DFT results

compound & space group & case & lab value & method & remark & γ_surf [J/m²] \\
\hline
IrAl3(1 1 1) surface & #221 & 8.9 Å film & - & MACE-MPA-0 (machine-learned potential) & - & 0.88 \\
α-quartz SiO2(0001) surface & #154 & 9.2 Å film & SiO2 (quartz, P3121): mean surface energy 0.78 J/m² (powder) & rigid-ion Morse (force field) & - & 2.58 \\
zinc-blende GaBi(1 1 0) surface & - & 13.4 Å film & - & DFT-r2SCAN & doubtful: it includes the strain energy of another functional's geometry & 0.40 \\
AlB2-type ScB2 & P6/mmm & (11-20) surface, 4.7 Å film & - & DFT (LDA) & doubtful: it includes the strain energy of another functional's geometry & 3.66 \\
hcp Rh(0001) surface & - & 8.7 Å film & - & DFT (LDA) & - & 2.68 \\
SnGeO4(0 1 0) surface & #65 & 13.3 Å film & - & DFT-PBEsol & doubtful: it includes the strain energy of another functional's geometry & 1.11 \\
Li3Ga2(0001) surface & #166 & 4.6 Å film & - & WC & doubtful: it includes the strain energy of another functional's geometry & 0.75 \\
Au5Ag(1 0 0) surface & #12 & 14.3 Å film & - & MACE-MPA-0 (machine-learned potential) & - & 0.62 \\